DFT results

1. monoclinic ZrO2 (P21/c), Sc on Zr's site next to Ti on Zr's site, charge 0, spin 1/2, about C1 symmetry, nucleus: O with 3 Zr at 2.04 to 2.18 Å, 2.9 Å from the atom with the most spin: r2SCAN on HSE06 geometries (remark: a lower, rearranged state exists; in a test radical the isotropic part was over 25% off the all-electron value) ¹⁷O isotropic hyperfine coupling constant -6.00 MHz, anisotropic part b of the ¹⁷O hyperfine interaction (A∥ = a_iso + 2b) -6.45 MHz
2. alpha-alumina, Ca–Ge defect pair (Ca_Al–Ge_Al), charge -1, spin 1/2, about C3 symmetry, nucleus: O with 4 Al at 1.82 to 2.00 Å, 4.23 Å from the atom with the most spin, mean of 3 alike: PBEsol on HSE06 geometries (remark: this charge is never the stable one) ¹⁷O isotropic hyperfine coupling constant -7.49 MHz, anisotropic part b of the ¹⁷O hyperfine interaction (A∥ = a_iso + 2b) -0.85 MHz, electric quadrupole interaction constant eQV_zz/h of O-17 2.03 MHz, spin density integrated over the atom's Voronoi cell 0.006 electrons
3. monoclinic hafnium oxide, Al–Sn defect pair (Al_Hf–Sn_Hf), charge 0, spin 1/2, about C1 symmetry, nucleus: O with 1 Al at 1.85 Å and 2 Hf at 2.04 to 2.13 Å, 2.64 Å from the atom with the most spin: DD-PBE0 on HSE06 geometries (remark: a lower, rearranged state exists) ¹⁷O isotropic hyperfine coupling constant -6.65 MHz, anisotropic part b of the ¹⁷O hyperfine interaction (A∥ = a_iso + 2b) -6.61 MHz, electric quadrupole interaction constant eQV_zz/h of O-17 -1.07 MHz, spin density integrated over the atom's Voronoi cell 0.036 electrons
4. ordered Hf0.5Zr0.5O2 (#7), Sc–vacancy defect pair (Sc_Hf–V_O), polar orthorhombic phase, Hf and Zr in alternate (001) planes, charge 0, spin 1/2, on the O site with 2 Hf and 1 Zr at a mean 2.11 Å, about C1 symmetry, nucleus: O with 1 Hf at 2.03 Å, 1 Zr at 2.13 Å and 1 Sc at 2.14 Å, 3.15 Å from the atom with the most spin: PBEsol on HSE06 geometries ¹⁷O isotropic hyperfine coupling constant -9.23 MHz, anisotropic part b of the ¹⁷O hyperfine interaction (A∥ = a_iso + 2b) -2.40 MHz, electric quadrupole interaction constant eQV_zz/h of O-17 0.66 MHz, spin density integrated over the atom's Voronoi cell 0.038 electrons
5. hafnon (hafnium silicate), La–H defect pair (La_Hf–H_i), charge -1, spin 1/2, about C1 symmetry, nucleus: O with 1 Si at 1.64 Å and 2 Hf at 2.12 to 2.27 Å, 2.09 Å from the atom with the most spin: PBEsol on HSE06 geometries (remark: this charge is never the stable one) ¹⁷O isotropic hyperfine coupling constant -25.7 MHz, anisotropic part b of the ¹⁷O hyperfine interaction (A∥ = a_iso + 2b) -10.6 MHz, electric quadrupole interaction constant eQV_zz/h of O-17 -2.45 MHz, spin density integrated over the atom's Voronoi cell 0.062 electrons
6. B1 magnesium oxide, Ga–Li defect pair (Ga_Mg–Li_Mg), charge +1, spin 1/2, about Cs symmetry, nucleus: O with 5 Mg at 2.06 to 2.10 Å and 1 Li at 2.10 Å, 2.98 Å from the atom with the most spin, mean of 2 alike: PBEsol on HSE06 geometries (remark: HSE06, which gave the structure, may spread the hole too far) ¹⁷O isotropic hyperfine coupling constant -2.24 MHz, anisotropic part b of the ¹⁷O hyperfine interaction (A∥ = a_iso + 2b) -9.37 MHz, electric quadrupole interaction constant eQV_zz/h of O-17 -1.03 MHz, spin density integrated over the atom's Voronoi cell 0.061 electrons
7. beta-gallium oxide, Al–Be defect pair (Al_Ga–Be_Ga), charge 0, spin 1/2, on the Ga site with 4 O at a mean 1.84 Å and the Ga site with 6 O at a mean 2.00 Å, about C1 symmetry, nucleus: O with 1 Be at 1.60 Å and 2 Ga at 1.83 to 1.94 Å, 2.7 Å from the atom with the most spin, the lower in isotropic coupling's size of 2 such: HSE06 ¹⁷O isotropic hyperfine coupling constant -2.96 MHz, anisotropic part b of the ¹⁷O hyperfine interaction (A∥ = a_iso + 2b) -3.99 MHz, electric quadrupole interaction constant eQV_zz/h of O-17 5.61 MHz, asymmetry parameter η 0.41, spin density integrated over the atom's Voronoi cell 0.020 electrons, PAW-sphere s spin population of the atom 0.001 electrons